Simulation summary

crystal & space group & system & functional & remark & transverse ordinary magnetoresistance Δρ/ρ_0 (three-axis mean, B × mean free path = 100 T·nm) [%] & transverse ordinary magnetoresistance Δρ/ρ_0 (three-axis mean, B × mean free path = 1000 T·nm) [%] & three-axis-averaged longitudinal orbital magnetoresistance at Bλ = 100 T·nm [%] & three-axis-averaged longitudinal orbital magnetoresistance at Bλ = 1000 T·nm [%] \\
\hline
Nb7B4C4 & Immm, No. 71 & r2SCAN structure, axes a < b < c & r2SCAN+SOC + Boltzmann transport with a constant mean free path & not checked against measurements & 3.5 & 93 & 1.7 & 24 \\